Computed values

KAu8Ga14 (space group P-3m1) / r2SCAN+rVV10 / largest plasma energy ħω_p along any direction: 6.02 eV / plasma frequency spread Δω<sub>p</sub> (max − min): 5.21 eV
Bi<sub>3</sub>Po<sub>2</sub>Te<sub>2</sub> (space group R-3m, rhombohedral) / r2SCAN+D4 / largest plasma energy ħω_p along any direction: 4.58 eV / ρλ product: 21.5 10⁻¹⁶ Ω m² / resistivity times electron mean free path along the axis where the product is smallest: 18.7 10⁻¹⁶ Ω m² / ρλ figure of merit along the least favorable axis: 30.5 10⁻¹⁶ Ω m²